Computed values

* ytterbium manganese hydride Yb₂MnH₆ [Fm3̄m, #225]: DFT (r2SCAN) D(EF) 1.04 per eV per atom
* intermetallic BaAg₅Sn₂ [Immm, #71]: DFT (r2SCAN) D(EF) 0.35 per eV per atom